formula & symmetry & theory & remark & ΔH$_{f}$ [eV/atom] \\
\hline
ScAuSSe & P3m1 & LDA & - & -0.95 \\
VHfO$_{4}$ & R-3m & PBEsol & - & -2.84 \\
In8TeSSe6 & R3m & PBE+D3 & doubtful: it includes the strain energy of another functional's geometry & -0.51 \\
PtTiSi$_{4}$ & Amm2 & r²SCAN & doubtful: it includes the strain energy of another functional's geometry & -0.14 \\
Ti$_{2}$TaZrSi$_{4}$ & Pmmm & PET-OMAD-S (machine-learned potential) & - & -0.52 \\
Al$_{7}$Zr$_{10}$ & P-31m & PBEsol & - & -0.36 \\
Pb2HfTiO6 & P4/mmm & revPBE & - & -2.33 \\
Mo4S3Te5 & Pm & PBE+D3(BJ) & - & -0.53 \\